First-principles data

With rev-vdW-DF2, we obtain for the reaction cyclo[CCH2CH2CHCHCH2CHCH]* → cyclo[CCCH2CH2CHCHCH2CH]* + H* on Rh(211) a stretched C-H bond length in the TS geometry (bond breaking) of 1.49 Å, a ν‡ (magnitude of the imaginary frequency, fixed slab) of 922 cm-1, a net Bader charge of the adsorbate at the transition state of -0.34 e and a ZPE difference between transition state and initial state of -0.18 eV.